First-principles data

HSE06 on r²SCAN geometries predicts that an O atom (bonded to 2 In, 1 Ga and 1 Zn; 3.54 Å from the defect) at an O vacancy (charge 0; the missing O was bonded to 2 In and 1 Ga; nearest metals In at 1.7 Å, In at 1.8 Å, Ga at 2.4 Å, Ga at 3.5 Å and In at 3.7 Å) in a-InGaZnO4 (cooling rate 270 K/ps) (remark: such values missed their lab check; a learned potential made the glass; includes a lasting rearrangement of the glass) has a quadrupole coupling C_Q of ¹⁷O of 2.69 MHz.